Computed values

Within r2SCAN+U, Rb2PbPu3O12 [P-1] is found to have a Rb 4p PDOS per atom integrated over occupied states of 6.0, a Rb 4p-band center vs. VBM (occupied states) of -9.07 eV, a Pb 6s PDOS per atom integrated over occupied states of 1.8, a Pb 6s-band center vs. VBM (occupied states) of -5.20 eV, a Pb 6p PDOS per atom integrated over occupied states of 0.7 and a Pb 6p-band center vs. VBM (occupied states) of -3.36 eV.
BaFeSn2F8 [P-1] was studied in r2SCAN+U, where its Ba 5p PDOS per atom integrated over occupied states equals 5.9, its Ba 5p-band center vs. VBM (occupied states) equals -12.11 eV, its Fe 3d PDOS per atom integrated over occupied states equals 6.1, its Fe 3d-band center vs. VBM (occupied states) equals -3.19 eV, its Sn 5s PDOS per atom integrated over occupied states equals 1.7 and its Sn 5s-band center vs. VBM (occupied states) equals -3.97 eV.
ZrAl3-type Pd3Tl was studied in DFT (r2SCAN), where its average volume per atom equals 17 Å^3/atom.
CuC5NH3I4 [P-1] was studied in r2SCAN+rVV10 shifted to the HSE06 gap, where its refractive index at 589 nm in a direction 40° from the a axis equals 2.05, its n(589 nm) at 43° from the b axis equals 2.36 and its principal refractive index at 589 nm (axis inclined 17° to c) equals 3.46.